According to optPBE-vdW, a neutral Si vacancy (site 2 of 6) in Si8CGe7 [Pmm2] (vs. pure elements, 32 atoms/cell) (remark: doubtful: it includes the strain energy of another functional's geometry) has a formation energy of 1.72 eV.
At the r2SCAN+SOC level, a neutral S vacancy (site 3 of 3) in Zn8S3Te5 [Pm] (vs. pure elements, 32 atoms/cell) (remark: doubtful: it includes the strain energy of another functional's geometry) shows a formation energy of 3.95 eV.
At the r2SCAN meta-GGA level, a neutral Sn-on-Ru antisite in Ti3Ru2Sn3 [P-62m] (24-atom cell, from the pure elements) shows a formation energy of 1.80 eV.
According to DFT (PBEsol), a neutral Pt vacancy (next to 2 Au, 8 Pt and 2 Sn) in Pt6AuSn [P4/mmm] (vs. pure elements, 32 atoms/cell) has a formation energy of 0.81 eV.
According to HSE06 hybrid DFT, neutral Ga on the La site in LaPtGaN [P4/nmm] (vs. pure elements, 32 atoms/cell) (remark: doubtful: it includes the strain energy of another functional's geometry) has a formation energy of 4.61 eV.
At the DFT (PBEsol) level, a neutral Na interstitial in Na2TiF6 [P-31m] (27-atom cell, from the pure elements) shows a formation energy of -0.87 eV.
At the SevenNet-l3i5 (machine-learned potential) level, a neutral Y interstitial in Y8C3NS4 [R-3m] (32-atom cell, from the pure elements) shows a formation energy of 5.46 eV.
At the DFT (PBEsol) level, a neutral Ru vacancy (site 4 of 4) in Nb3Ru7Ir2 [P-4m2] (vs. pure elements, 48 atoms/cell) shows a formation energy of 2.56 eV.
At the HSE06 hybrid DFT level, a neutral Mn vacancy in Mn2FeInN [P4/mmm] (30-atom cell, from the pure elements) (remark: doubtful: it includes the strain energy of another functional's geometry) shows a formation energy of -0.15 eV.
According to HSE06 hybrid DFT, a neutral Ru vacancy in NaSr2RuO6 [P21/c] (40-atom cell, from the pure elements) (remark: doubtful: it includes the strain energy of another functional's geometry) has a formation energy of 11.93 eV.
According to r2SCAN meta-GGA, a neutral Ti vacancy in Ti4CoBi2 [C2/c] (vs. pure elements, 28 atoms/cell) has a formation energy of 1.93 eV.
According to DFT-LDA, a neutral H interstitial defect in AA-stacked graphite (carbon) (vs. pure elements, 72 atoms/cell) (remark: doubtful: it includes the strain energy of another functional's geometry) has a formation energy of 2.55 eV.